Simulation summary

Calculations on cleavage of the Si–O bond by the oxygen atom of NH<sub>2</sub>OH in a Si(OSiH<sub>3</sub>)F<sub>2</sub>-OSiH<sub>3</sub> cluster representing SiO<sub>2</sub> in water (3 added explicit waters, c(etchant) = 1 mol/L, along the associative path) with ωB97M-V/SMD//B3LYP-D4 (remark: this method missed its lab check) yield a Gibbs free energy of activation ΔG‡ at 25 °C for the greatest climb from the reactants or any previously reached minimum of 49.5 kJ mol⁻¹. Calculations on BCl3 adsorbed on bare 4H-SiC(11-20) (coverage 0.93 per nm², intact) with HSE06-D3//r2SCAN+rVV10 (remark: the same calculation in r2SCAN+rVV10 missed its lab check; at best metastable, as a reacted form is lower in r2SCAN+rVV10) yield an energy of adsorption, negative when adsorption is favorable of -3.45 eV. Calculations on an F atom (bonded to Xe, and to Hf of the surface) of intact adsorbed XeF2 on hydroxyl-covered monoclinic HfO<sub>2</sub>(001) with a bridging OH density of 7.6 × 10¹⁴ cm⁻² (coverage 0.95 × 10¹⁴ cm⁻²) with HSE06 ΔSCF on r2SCAN+rVV10 geometries (remark: its lab check passed, but had no case like this; at best metastable, as a reacted form is lower; less sure, as electrons probably drifted into a level that the hole pulls down) yield a F 1s core ionization energy (relative to the vacuum level of the surface with no adsorbate, calibrated using one experimental peak) of 690.63 eV. With HSE06, we obtain for a Be-on-B substitution next to a Be-on-B substitution in h-BN in P6<sub>3</sub>/mmc, #194 (at the measured lattice, charge 0, spin 1, about C1 symmetry, nucleus: N with 2 B at 1.46 to 1.47 Å and 1 Be at 1.65 Å, 2.71 Å from the atom with the most spin) an isotropic hyperfine parameter A<sub>iso</sub> of ¹⁴N of 10.4 MHz, an axial part b of the ¹⁴N hyperfine interaction (A∥ = a<sub>iso</sub> + 2b) of 14.9 MHz, a ¹⁴N quadrupole coupling constant e²qQ/h of 4.49 MHz, a nuclear quadrupole coupling asymmetry η of 0.44, a spin density integrated over the atom's Voronoi cell of 0.594 electrons and a s-projected spin magnetization within the atom's PAW sphere of 0.015 electrons. Calculations on a Mg-on-Ti substitution in rutile (O<sub>2</sub>Ti) (net spin moment: 1 μB for charge -1, 0 μB for charge -2) with HISS + one-dimensional multiphonon theory with HSE06 coupling (remark: one charge is never the lowest (negative U); depends on the cell's size; the host also self-traps holes; from an extrapolated curve; other routes probably dominate; such values missed their lab check badly, and real capture can be far faster) yield a hole capture cross-section σ<sub>p</sub> at 300 K via direct multiphonon emission, defect charge q = -2 before capture of 4.9e-15 cm². Calculations on the 78 O atoms in In-Zn-O in the amorphous phase (In:Zn at. ratio 1:5) (undefected host, quenched structure no. 4) with HSE06 on r2SCAN geometries (remark: such values missed their lab check; a learned potential made the glass) yield a mean absolute C_Q(¹⁷O) (all sites) of 2.58 MHz, a magnitude of the ¹⁷O quadrupole coupling constant C_Q averaged over the 4 atoms with 3 metal nearest neighbors of 4.15 MHz and a magnitude of the ¹⁷O quadrupole coupling constant C_Q averaged over the 72 atoms with 4 metal nearest neighbors of 2.51 MHz. Calculations on a loss peak (mostly the O-H stretch of hydrogen-bonded OH bonded to Si) in the infrared difference spectrum (after less before, reacting groups only, field normal to the surface, 20 cm-1 line width) of the step O-HfCl3* + tBuOH → O-HfCl2(OtBu)* + HCl (earlier: HfCl4 binds at O-H and loses Cl as HCl) on α-cristobalite SiO2(101) with 4.9 single silanols per nm² (1.6 nm² cell) with r2SCAN+rVV10 (remark: such values missed their lab check in r2SCAN+rVV10; the product may have lower forms) yield a harmonic frequency of 3634 1/cm. With r2SCAN+rVV10, we obtain for the etch step COF2(g) → COF (on 1 S) + F (on 1 Zn) (COF2 breaking its C-F bond) on zb-ZnS(110), bare (surface area of 1.22 nm² per cell) (remark: not checked against measurements) an adsorption energy E<sub>ads</sub> prior to reaction, with negative values for exothermic adsorption of -0.58 eV and an energy of the product relative to the separated reactants of -0.01 eV. Calculations on the surface reaction CH<sub>3</sub>N(CH<sub>2</sub>)CH<sub>2</sub>* → CH<sub>3</sub>NCH<sub>2</sub>* + CH<sub>2</sub>* on θ-phase CuAl<sub>2</sub>(101) (Al/Cu termination) with harmonic transition-state theory on rev-vdW-DF2 (remark: this method missed its lab check on barriers) yield a log10 of the forward rate constant in s⁻¹ at 200 °C of 2.3, a log10 of the forward rate constant in s⁻¹ at 300 °C of 4.3, a log10 of the forward rate constant in s⁻¹ at 400 °C of 5.8 and a lg(k<sub>rev</sub>/s⁻¹) at 300 °C, site-normalised, unit coverages of 0.5. With r2SCAN, we obtain for a Ga atom (with a share of the trapped electrons; neighbours O at 1.87, 1.93 and 2.10 Å; H at 1.82 Å; nearest metal In at 2.77 Å; 1.59 Å from the defect) at an O vacancy holding one H (charge -1; as H on metal; the missing O was bonded to 2 In and 1 Ga; nearest metals Ga at 1.6 Å, In at 1.7 Å, In at 2.4 Å, Zn at 3.3 Å and Zn at 3.7 Å) in amorphous oxide with a metal composition of In:Ga:Zn = 5:1:6 (remark: a learned potential made the glass; it may ionize in a larger cell; metals trap two of the electrons, and in HSE06 such forms are almost never as stable as charge +1) a number of s electrons gained within the atom's sphere on introducing the defect of 0.05. With HSE06 ΔSCF, we obtain for an N atom (bonded to 1 Al at 1.93 Å, 1 Si at 1.97 Å and 3 Ga at 1.97 to 2.31 Å; bonded to the added Si; 3.6 Å into the Al0.25Ga0.75N from the interface at the metal face (0001) of Al0.25Ga0.75N) at a Ga dangling bond (backed by three N) with Si in place of the Ga (charge +2; 1.6 Å into the Al0.25Ga0.75N from the interface at the metal face (0001) of Al0.25Ga0.75N) in a stack of SiO2 on the polar faces of Al0.25Ga0.75N (remark: atoms' shifts narrowly missed their lab check; one small model of the interface) a N 1s core-level shift relative to the same atom in the defect-free structure of 1.57 eV. With r2SCAN ΔSCF, we obtain for a Zn atom (neighbours O at 1.90, 1.95, 2.01 and 2.11 Å; nearest metal Zn at 3.18 Å; 3.47 Å from the defect) at interstitial H (charge +1; as a hydroxyl; nearest metals Ga at 2.5 Å, Zn at 2.5 Å, Zn at 2.8 Å, Ga at 3.0 Å and Zn at 3.3 Å) in Ga-Zn-O in the amorphous phase (Ga:Zn at. ratio 1:2) (remark: not checked against measurements; a learned potential made the glass; includes a lasting rearrangement of the glass; without the cell's charged background, about 0.2 eV higher per unit of positive charge) a Zn 2p XPS binding energy shift vs. the mean over Zn atoms in the defect-free film of -0.16 eV.